α-ThSi2-type LaSi2 (I41/amd)
functional: DFT-PBEsol
rise of the phonon-limited resistivity with temperature at 300 K: 0.38 % per K

Ba2BiSb2 (Immm)
functional: DFT-PBEsol
rise of the phonon-limited resistivity with temperature at 300 K: 0.34 % per K

CeSi5 (Immm)
functional: DFT-PBEsol
rise of the phonon-limited resistivity with temperature at 300 K: 0.39 % per K

Th2RhSi3 (Imm2)
functional: DFT-PBEsol
rise of the phonon-limited resistivity with temperature at 300 K: 0.37 % per K

LuTc4P2 (Cmmm)
functional: DFT-PBEsol
rise of the phonon-limited resistivity with temperature at 300 K: 0.39 % per K

delta-AuSn
functional: DFT-PBEsol
rise of the phonon-limited resistivity with temperature at 300 K: 0.34 % per K

ThAu2 (P6/mmm)
functional: DFT-PBEsol
rise of the phonon-limited resistivity with temperature at 300 K: 0.34 % per K

Ce3BC3 (P4/mmm)
functional: DFT-PBEsol
rise of the phonon-limited resistivity with temperature at 300 K: 0.43 % per K

NiTe (R-3m)
functional: DFT-PBEsol
rise of the phonon-limited resistivity with temperature at 300 K: 0.35 % per K

LiRh3 (Imm2)
functional: DFT-PBEsol
rise of the phonon-limited resistivity with temperature at 300 K: 0.37 % per K

KRuP (P4/nmm)
functional: DFT-PBEsol
rise of the phonon-limited resistivity with temperature at 300 K: 0.39 % per K

ThHg3 (P63/mmc)
functional: DFT-PBEsol
rise of the phonon-limited resistivity with temperature at 300 K: 0.34 % per K

ZrRh (Cmcm)
functional: DFT-PBEsol
rise of the phonon-limited resistivity with temperature at 300 K: 0.35 % per K

full-Heusler Ru2VGa
functional: DFT-PBEsol
rise of the phonon-limited resistivity with temperature at 300 K: 0.38 % per K

ThPd2Ge2 (I4/mmm)
functional: DFT-PBEsol
rise of the phonon-limited resistivity with temperature at 300 K: 0.35 % per K

Li3Ag3In2 (R3m)
functional: DFT-PBEsol
rise of the phonon-limited resistivity with temperature at 300 K: 0.35 % per K

ThSi2-type barium digermanide (I41/amd)
functional: DFT-PBEsol
rise of the phonon-limited resistivity with temperature at 300 K: 0.34 % per K

scandium monotelluride (ScTe) (P63/mmc)
functional: DFT-PBEsol
rise of the phonon-limited resistivity with temperature at 300 K: 0.36 % per K